1. amorphous InGaZnO4 of low density (5.53 g/cm³), O atom (bonded to 4 In at 2.07 to 2.32 Å), defect-free, quenched sample 3: HSE06 on r²SCAN geometries (remark: such values missed their lab check; a learned potential made the glass; the sign means little, as η is near 1) quadrupole coupling C_Q of ¹⁷O 2.51 MHz
2. amorphous In2O3, O atom (bonded to 3 In; 2.71 Å from the defect) at an O vacancy holding two H (charge 0; as two H on metals; the missing O was bonded to 4 In; nearest metals In at 1.8 Å, In at 2.4 Å, In at 2.5 Å, In at 3.1 Å and In at 3.7 Å): HSE06 on r²SCAN geometries (remark: such values missed their lab check; a learned potential made the glass) quadrupole coupling C_Q of ¹⁷O 5.14 MHz
3. a-InGaZnO (In:Ga:Zn = 1:2:1), O atom (neighbours Ga at 1.83 Å (which has 4 O), Zn at 1.95 Å (4 O), In at 2.21 Å (6 O), Zn at 2.26 Å (4 O); 2.95 Å from the defect) at an O vacancy (charge 0; the missing O was bonded to 1 In, 1 Ga and 1 Zn; nearest metals Ga at 1.6 Å, Zn at 1.8 Å, In at 2.0 Å, Zn at 3.4 Å and Ga at 3.5 Å): HSE06 on r²SCAN geometries (remark: such values missed their lab check; a learned potential made the glass) quadrupole coupling C_Q of ¹⁷O 2.60 MHz, field-gradient asymmetry η 0.81
4. amorphous In-Ga-Zn oxide (In:Ga:Zn = 2:1:1), O atom (bonded to 3 In and 1 Ga; 3.45 Å from the defect) at an O vacancy holding two H (charge +2; as one H on metal and a hydroxyl; the missing O was bonded to 2 In and 2 Zn; nearest metals Zn at 1.9 Å, In at 2.2 Å, In at 2.2 Å, Zn at 2.6 Å and Zn at 3.5 Å): LAK on r²SCAN geometries (remark: such values missed their lab check; a learned potential made the glass) quadrupole coupling C_Q of ¹⁷O -2.98 MHz